First-principles data

V₄O₇F₅ in No. 1 / r²SCAN+U shifted to the HSE06 gap / refractive index at long wavelengths 2.14 / electronic permittivity 4.60 / refractive index at 589 nm 2.31 / birefringence at long wavelengths 0.195 / birefringence at 589 nm 0.290 / onset of direct absorption at 1 per μm 2.49 eV
RbBa₂PuO₆ in No. 14 / r²SCAN shifted to the HSE06 gap / onset of direct absorption at 1 per μm 3.46 eV / calculated onset above band gap 0.05 eV / onset of direct absorption at 10 per μm 3.57 eV / direct absorption at 589 nm 0.00 per μm / efficiency of an ideal solar cell 0.5 μm thick by direct absorption 1.4 %